[r2SCAN+rVV10] O2 adsorbed on the (0001) face of β-Si3N4 carrying 6.0 × 10¹⁴ cm⁻² NH2 and 6.0 × 10¹⁴ cm⁻² NH, undissociated, 0.67 molecules/nm²: minimum nonbonded O(ads)···N(surf) distance = 3.24 angstrom, largest change in O–O bond distance upon adsorption = 0.001 angstrom